Calculated properties

BaSrPBr [R3m] by MS0 -> electron effective mass 0.51 m_e
hexagonal Co<sub>3</sub>N by LDA (VWN) -> density of states within about 0.4 eV of the Fermi level 1.316 states/eV per atom, spin polarisation near the Fermi level -35.16 %, largest spin moment on one atom 0.717 μB